[PBEsol] CdBeSSe (space group Pmn2_1): polycrystalline transverse sound velocity = 2.494 km/s, θ_D from elastic constants = 304.1 K
[PBEsol] LiAgGeO3 (space group P2_12_12_1): polycrystalline transverse sound velocity = 2.187 km/s, θ_D from elastic constants = 316.1 K
[PET-MAD-S 1.6 (machine-learned potential)] CsRbLi3I5 (space group Cm): polycrystalline transverse sound velocity = 1.240 km/s, θ_D from elastic constants = 123.0 K
[MACE-MPA-0+D3(BJ) (machine-learned potential)] Mg2Si2P2SbAs (space group P1): polycrystalline transverse sound velocity = 2.654 km/s, θ_D from elastic constants = 312.8 K
[PET-OMat-S (machine-learned potential)] RuRh2In2Ga (space group I4/mmm): polycrystalline transverse sound velocity = 2.380 km/s, θ_D from elastic constants = 315.5 K
[MACE-MPA-0 (machine-learned potential)] Y6Si3Te2S (space group C2/m): polycrystalline transverse sound velocity = 2.891 km/s, θ_D from elastic constants = 323.1 K
[GFN1-xTB (tight binding)] SnSi9 (space group I-4): polycrystalline transverse sound velocity = 3.999 km/s, θ_D from elastic constants = 468.7 K
[PBEsol] GaVO4 (space group Cmcm): polycrystalline transverse sound velocity = 3.613 km/s, θ_D from elastic constants = 529.5 K
[PBEsol] ordered Y2Se0.5S2.5 (space group P-1): polycrystalline transverse sound velocity = 2.844 km/s, θ_D from elastic constants = 319.4 K
[PET-OMat-S (machine-learned potential)] La2Sc4InGa5 (space group I4/mmm): polycrystalline transverse sound velocity = 2.012 km/s, θ_D from elastic constants = 239.9 K
[PET-OMat-S (machine-learned potential)] Ta4Nb2MoW5 (space group I4mm): polycrystalline transverse sound velocity = 1.990 km/s, θ_D from elastic constants = 259.8 K
[PBEsol] Cd3Zn2Se2Te3 (space group Imm2): polycrystalline transverse sound velocity = 1.739 km/s, θ_D from elastic constants = 189.1 K
[PET-MAD-S 1.6 (machine-learned potential)] Zr3Ti6CN2 (space group C2/m): polycrystalline transverse sound velocity = 3.870 km/s, θ_D from elastic constants = 514.9 K
[MACE-MPA-0 (machine-learned potential)] Pt4AgTiCu4 (space group Pmmm): polycrystalline transverse sound velocity = 2.107 km/s, θ_D from elastic constants = 289.2 K
[PBEsol] ordered AlP0.125As0.875 (space group R3m): polycrystalline transverse sound velocity = 3.367 km/s, θ_D from elastic constants = 394.9 K
[PET-OMat-S (machine-learned potential)] Ca4PdPtAu2P4 (space group Imm2): polycrystalline transverse sound velocity = 2.181 km/s, θ_D from elastic constants = 264.4 K
[PBEsol] SnHfO3 (space group P2_1/m): polycrystalline transverse sound velocity = 2.644 km/s, θ_D from elastic constants = 361.5 K
[r2SCAN] Mg2Cd4SeS3Te2 (space group P1): polycrystalline transverse sound velocity = 1.886 km/s, θ_D from elastic constants = 207.6 K
[PET-OMat-S (machine-learned potential)] Al6C3Te2S (space group C2): polycrystalline transverse sound velocity = 3.723 km/s, θ_D from elastic constants = 471.3 K
[PBEsol] CoMoN2 (space group P63/mmc): polycrystalline transverse sound velocity = 3.748 km/s, θ_D from elastic constants = 594.8 K
[PBEsol] BaLi2HfSe3S (space group Cm): polycrystalline transverse sound velocity = 1.651 km/s, θ_D from elastic constants = 187.6 K
[PBEsol] CsRbSn2F6 (space group Amm2): polycrystalline transverse sound velocity = 1.208 km/s, θ_D from elastic constants = 142.7 K
[MACE-MPA-0 (machine-learned potential)] TeSe3O12 (space group P2): polycrystalline transverse sound velocity = 2.886 km/s, θ_D from elastic constants = 416.5 K
[PET-MAD-S 1.6 (machine-learned potential)] Sr2Mg2Ag4AlIn3 (space group Cm): polycrystalline transverse sound velocity = 1.867 km/s, θ_D from elastic constants = 215.3 K